## Ti3CN2 (Immm, No. 71), V_Ti^{×} defect (site 2 of 2), 30-atom cell, from the pure elements
DFT (LDA) results
remark: doubtful: it includes the strain energy of another functional's geometry
defect formation energy: 5.59 eV

## GaAlPSb (R3m), neutral Sb-on-Al antisite, 28-atom cell
DFT-PBE results
density of electronic states g(E) within roughly 0.4 eV on either side of the Fermi level: 0.112 states/eV per atom

## Sb2STe2 (R3m)
BLYP results
remark: doubtful
CBM effective mass: 0.11 m_e

## CdB2ZrO6 (R-3, No. 148), Ge_B defect, 1 in 8
vdW-DF-cx results
net spin magnetic moment per cell: 1 μB
largest atomic spin magnetic moment: 0.406 μB

## (11-20)-oriented La2SSe2 surface (P-6m2, No. 187), 9.3 Å film
DFT-PBEsol results
CBM depth below vacuum: 2.74 eV

## (010)-oriented eta2-AlCu surface, 8.0 Å film
DFT (LDA) results
density of electronic states g(E) within roughly 0.2 eV on either side of the Fermi level: 0.330 states/eV per atom

## (11-20)-oriented WC-type tungsten mononitride surface, 5.7 Å film
vdW-DF-C09 results
vacuum work function: 4.33 eV
expt.: WN (phase not stated): work function = 5 eV

## SnPbF4 (P4/mmm, No. 123)
DFT-PBEsol results
θD from elastic constants: 243.6 K

## SiC (carborundum) (P6_3/mmc, No. 194), (10-10)-oriented surface, 9.9 Å film
DFT-PBEsol results
density of electronic states g(E) within roughly 0.2 eV on either side of the Fermi level: 0.411 states/eV per atom

## Sn3GeO4 (P2_1, No. 4)
rev-vdW-DF2 results
lattice constant a: 3.864 Å
lattice parameter b: 11.78 Å
lattice constant c: 6.410 Å
ρ_calc: 5.608 g/cc
average nearest-neighbor distance: 2.049 Å
conventional unit cell angle β: 90.23 degrees

## Cd2Zn2Se3S (Fmm2, No. 42)
DFT-PBEsol results
ΔHf: -0.62 eV per atom

## SiGe (Pmma, No. 51), V_Ge^{×} defect, 32-atom cell, Si-rich
DFT-PBE results
defect formation energy: 3.04 eV